DFT results

| formula | symmetry | observed | functional | E_form [eV atom⁻¹] |
|---|---|---|---|---|
| Ag₃Al₄ | C2/m, monoclinic | - | r2SCAN meta-GGA | 0.04 |
| Pr₃GaO₆ | Cmc2₁, orthorhombic | - | r²SCAN+rVV10 | -3.31 |
| Co3S4 | Fd-3m | formation enthalpy -359.2 kJ/mol (298 K) | r²SCAN+rVV10 | -0.56 |
| BaPd₂Sn | Pmmn, orthorhombic | - | r²SCAN+rVV10 | -0.75 |